## GeSi7 in Pmm2, +4.5% shear strain between [100] and [010]
PBEsol results
E<sub>strain</sub>: 5.944 meV per atom
τ<sub>shear</sub>: 2.080 GPa

## NbHfO₄ in P-4m2
PBE results
D<sub>calc</sub>: 8.415 g/cc
average distance from each atom to its closest neighbor: 2.054 Å
lattice parameter a: 3.583 Å
lattice constant c: 5.156 Å
mean distance between the niobium site and the 4 closest atoms: 2.044 Å